DFT results

* Au6 Cu2 In1 (space group Immm, No. 71): GGA-PBEsol (remark: doubtful: the cell and its end members may not have kept one structure) ΔH_mix relative to Cu8In (I4/mmm) and Au8In (I4/mmm) -17.09 meV/atom